First-principles data

1. Ta3NbV2C6 (P4mm): DFT (PBEsol) energy of formation -0.6 eV per atom
2. Y3PdAl5 (P-62m): DFT-LDA energy of formation -0.7 eV per atom